When Sr3Zn4 [Immm] is calculated with hybrid DFT (HSE06), the bulk modulus B0 is 26 GPa.
We ran DFT (PBEsol) on Pd4CuSi3 [P4/mmm] and found that its bulk modulus B0 is 176 GPa.
We ran DFT (r2SCAN) on InGaAl2N4 [Amm2] and found that its bulk modulus B0 is 186 GPa.
We ran SevenNet-l3i5 (machine-learned potential) on Hf2RuZn [Fm-3m] and found that its bulk modulus B0 is 142 GPa.
We ran DFT (LDA) on Cs2InScS4 [P-3m1] and found that its bulk modulus B0 is 55 GPa.
We ran BEEF-vdW on InAlZn2 [P4/mmm] and found that its bulk modulus B0 is 46 GPa.
We ran PET-MAD-S 1.6 (machine-learned potential) on YScW10 [C2/m] and found that its bulk modulus B0 is 206 GPa.
We ran SevenNet-l3i5 (machine-learned potential) on Cd2SiGePSbAs2 [P1] and found that its bulk modulus B0 is 51 GPa.